Hf1 Li1 Zn1 Zr1 (P4mm) was studied in SCAN+rVV10 (remark: doubtful: it includes the strain energy of another functional's geometry), where its E_form equals 0.0 eV atom⁻¹. ScGa6AlN8 (P-42m) was studied in PET-OMAD-S (machine-learned potential) (remark: without LO-TO splitting), where its ω_max(Γ) equals 732 cm^-1. Ca1 Cl6 Rb1 Sb1 (P312) was studied in HSE06, where its lattice parameter a equals 7.093 angstrom, its length of lattice vector c equals 7.205 angstrom, its ρ equals 2.433 g/cc and its avg. NN distance rNN equals 2.752 angstrom. Bi3 Ge2 Mg2 P1 (C2) (shear strain of +6.75% between the [001] and [010] directions) was studied in AM05, where its strain-induced change in total energy equals 4.055 meV per atom and its τ equals 0.797 GPa. Ag2 Au2 La1 (I4/mmm) was studied in PET-OMat-S (machine-learned potential), where its volume equals 23 Å³ per atom. ordered ScSb₀.₅P₀.₅ (P6₃/mmc) was studied in r²SCAN, where its volume equals 22 Å³ per atom. Al3 As4 In3 Sb2 (P3m1) was studied in MACE-MPA-0 (machine-learned potential) (remark: without LO-TO splitting), where its ω_max(Γ) equals 337 cm^-1. Within BEEF-vdW, Hg2 Pb5 S4 Se3 (R3m) (remark: doubtful: it includes the strain energy of another functional's geometry) is found to have an E_form of -0.4 eV atom⁻¹. ordered Mg₀.₂Hg₀.₈Se (R3m) was studied in PET-MAD-S 1.6 (machine-learned potential) (remark: without LO-TO splitting), where its ω_max(Γ) equals 293 cm^-1. ZnP₂ (zinc diphosphide) (P6₃/mmc) was studied in LDA (remark: doubtful), where its electronic DOS in a window of about ±0.2 eV centered on the Fermi energy equals 0.332 states/eV per atom. Ag1 Pd2 Sn1 (P4/mmm) was studied in PBEsol, where its bulk modulus B0 equals 152 GPa. wurtzite boron nitride (+0.5% equibiaxial strain in (112̄0)) was studied in r²SCAN, where its lattice parameter a equals 2.555 angstrom, its length of lattice vector c equals 4.233 angstrom, its ρ equals 3.453 g/cc, its avg. NN distance rNN equals 1.564 angstrom, its minimum first-shell distance around N equals 1.564 angstrom and its largest N–ligand distance in the first coordination shell equals 1.586 angstrom. When unstrained BN (wurtzite, P63mc) is measured, a = 2.55 Å (300 K) and the density is 3.48 g/cm³ (300 K). Na₂HfF₆ (sodium hexafluorohafnate) (P3̄1m) was studied in SCAN, where its E_form equals -3.6 eV atom⁻¹. fluorite-type PtIn₂ was studied in LDA+SOC, where its electronic DOS in a window of about ±0.2 eV centered on the Fermi energy equals 0.375 states/eV per atom and its mean Fermi speed equals 11.03 10⁵ m/s. Within HSE03, ZrPtNiCu (Pmmm) is found to have a volume of 15 Å³ per atom. Within SCAN, Ba1 F8 Pb1 Ra2 (P4/mmm) (remark: doubtful: it includes the strain energy of another functional's geometry) is found to have an E_form of -3.7 eV atom⁻¹. Within HSE06, Cl4 Se1 Te3 Zr2 (Cm) is found to have a lowest zone-center optical phonon frequency (negative if imaginary) of 54.54 cm^-1. Al3 Pt1 (R3̄m) was studied in HSE12s, where its calculated energy band gap equals 0.0 eV. Within HSE06, In3 Ru2 Ta3 (P6̄2m) is found to have an E_form of -0.2 eV atom⁻¹. Au1 Ba1 H3 (R3m) was studied in LDA, where its calculated energy band gap equals 0.2 eV. Zr3In2Al (P4/mmm) was studied in AM05, where its volume equals 20 Å³ per atom. Within SevenNet-0 (machine-learned potential), Cd1 Mg4 S4 Se1 (I4̄m2) is found to have an E_form of -1.2 eV atom⁻¹. Within LDA, BaSrSe2O6 (R-3) is found to have a mh* (harmonic average over directions) of 2.157 m_e. Mo3 S3 Se2 Te1 (P3m1) (-0.8% [11̄00] uniaxial strain) was studied in r2SCAN+D3(BJ) (remark: without LO-TO splitting), where its ω_max(Γ) equals 456 cm^-1.